Compound & Space group & Functional & Remark & Mixing enthalpy with respect to Pm-3m ScAl and Pm-3m NiAl [meV atom⁻¹] \\
\hline
Al4Ni3Sc & Im-3m & r²SCAN & doubtful: it includes the strain energy of another functional's geometry & 341.8 \\